Q: What does DFT-r2SCAN give for Ge2Bi2STe4 (space group Cm)?
A: The average distance from the Bi site to its 6 nearest neighbors is 3.101 Å.